Calculated properties

We ran r2SCAN-D4//PBE0-D3(BJ) on the gas-phase reaction Si(nPr)(OMe)3 → SiH(OMe)3 + propene (remark: not checked against measurements) and found that its enthalpy of activation at 298 K (one step) is 301.7 kJ/mol.